First-principles data

formula & system & functional & remark & result \\
\hline
one H2O molecule on free-standing monolayer 1H-MoS2 with two S vacancies, one in each face and as close as they can be & - & r2SCAN+rVV10 & r2SCAN+rVV10 missed its lab check on the few such cases measured; the molecule can also react with the sheet & energy of the physisorbed state relative to the separated adsorbate and surface -0.225 eV \\
AlMe3 adsorbed on bare rutile GeO2(110) & coverage 0.93 per nm², intact & r2SCAN+rVV10 & not checked against measurements; the gap nearly closes, so it's sensitive to the cell and method; depends on the slab's thickness; at best metastable, as a reacted form is lower in r2SCAN+rVV10 & adsorption energy with respect to half a free trimethylaluminum dimer -0.74 eV \\